Mo(110) (clean surface), ordered monolayer of the carboxylic acid C13H26O2 (R-COOH → RCOO* + ½ H2, R = dodecyl), surface density 3.58 molecules per nm², 1 in each cell by r²SCAN+rVV10 on rev-vdW-DF2 geometries (remark: this kind of calculation missed its lab check; such changes were mostly too negative; a carboxylate has bent over, and binds through its carbon too) => Φ_coated − Φ_uncoated -1.00 eV
bare Au(111), ordered monolayer of the phosphonic acid C4H11O3P (R-PO(OH)2 → RPO3H* + ½ H2, R = butyl), 3.43 molecules per nm², 1 per cell by optB88-vdW on rev-vdW-DF2 geometries (remark: this kind of calculation missed its lab check; such changes were mostly too negative; noisy by about 0.05 eV; without the herringbone reconstruction) => Φ_coated − Φ_uncoated -0.77 eV
Cu(111) (clean surface), ordered monolayer of the phosphonic acid C18H39O3P (R-PO(OH)2 → RPO3* + H2, R = octadecyl), surface density 3.64 molecules per nm², 1 in each cell by BEEF-vdW on rev-vdW-DF2 geometries (remark: this kind of calculation missed its lab check; such changes were mostly too negative) => Φ_coated − Φ_uncoated -0.59 eV
bare anatase TiO2(101), ordered monolayer of the carboxylic acid C5H10O2 (R-COOH → RCOO* + H*, R = butyl, H* on a surface anion), 3.45 molecules per nm², 2 per cell by optB88-vdW on rev-vdW-DF2 geometries (remark: this kind of calculation missed its lab check; such changes were mostly too negative) => ΔWF upon coating (vacuum-level offset, band bending not included) -1.24 eV
(0001)-oriented α-Al₂O₃ with a hydroxylated surface (15.3 bridging OH sites/nm²), ordered monolayer of the silanetriol C12H28O3Si (O-H* + R-Si(OH)3 → O-Si(OH)2R* + H2O, R = dodecyl), surface density 3.41 molecules per nm², 2 in each cell by optB88-vdW on rev-vdW-DF2 geometries (remark: this kind of calculation missed its lab check; such changes were mostly too negative; the silanes aren't cross-linked) => ΔWF upon coating (vacuum-level offset, band bending not included) 1.32 eV
bare Ru(0001), ordered monolayer of the thiol C6H6S (R-SH → RS* + ½ H2, R = phenyl), 3.17 molecules per nm², 1 per cell by optB88-vdW on rev-vdW-DF2 geometries (remark: this kind of calculation missed its lab check; such changes were mostly too negative; noisy by about 0.05 eV) => Φ_coated − Φ_uncoated -1.68 eV
bare (001) surface of the monoclinic polymorph of WO₃, ordered monolayer of the sulfonic acid C8H18O3S (R-SO3H → RSO3* + H*, R = octyl, H* on a surface anion), surface density 1.84 molecules per nm², 1 in each cell by BEEF-vdW on rev-vdW-DF2 geometries (remark: this kind of calculation missed its lab check; such changes were mostly too negative; protons moved, so the layer isn't quite the equation's product) => ΔWF upon coating (vacuum-level offset, band bending not included) -0.74 eV
α-quartz SiO₂(0001) surface with a geminal silanol density of 9.7 nm⁻², ordered monolayer of the silanetriol C12H12O3Si (O-H* + R-Si(OH)3 → O-Si(OH)2R* + H2O, R = biphenyl-4-yl), surface density 3.25 molecules per nm², 2 in each cell by rev-vdW-DF2 (remark: this kind of calculation missed its lab check; such changes were mostly too negative; the silanes aren't cross-linked) => ΔWF upon coating (vacuum-level offset, band bending not included) -1.04 eV
W(110) (clean surface), ordered monolayer of the thiol C12H23F3S (R-SH → RS* + ½ H2, R = 12,12,12-trifluorododecyl), surface density 3.54 molecules per nm², 1 in each cell by BEEF-vdW on rev-vdW-DF2 geometries (remark: this kind of calculation missed its lab check; such changes were mostly too negative) => Φ_coated − Φ_uncoated -1.45 eV
bare (001) surface of the monoclinic polymorph of HfO₂, ordered monolayer of the phosphonic acid C10H6F17O3P (R-PO(OH)2 → RPO3H* + H*, R = 1H,1H,2H,2H-perfluorodecyl, H* on a surface anion), surface density 2.53 molecules per nm², 2 in each cell by optB88-vdW on rev-vdW-DF2 geometries (remark: this kind of calculation missed its lab check; such changes were mostly too negative; protons moved, so the layer isn't quite the equation's product; includes a rearrangement of the surface) => ΔWF upon coating (vacuum-level offset, band bending not included) -0.64 eV
Co(0001) (clean surface), ordered monolayer of the carboxylic acid C7H6O2 (R-COOH → RCOO* + ½ H2, R = phenyl), surface density 3.17 molecules per nm², 1 in each cell by rev-vdW-DF2 (remark: this kind of calculation missed its lab check; such changes were mostly too negative) => Φ_coated − Φ_uncoated -1.50 eV
Rh(111) (clean surface), ordered monolayer of the thiol C4H10S (R-SH → RS* + ½ H2, R = butyl), surface density 4.02 molecules per nm², 1 in each cell by optB88-vdW on rev-vdW-DF2 geometries (remark: this kind of calculation missed its lab check; such changes were mostly too negative; noisy by about 0.05 eV) => Φ_coated − Φ_uncoated -1.59 eV